First-principles data

compound; space group; system; theory; result
K2HOBr; P2_1/m, #11; (010) surface, film 6.3 angstroms in thickness; HISS; ionization energy 6.20 eV
Hf2Zr2NbS10; P3m1; -; rVV10; density of states N(E) averaged over approximately EF ± 0.4 eV 0.237 states/eV per atom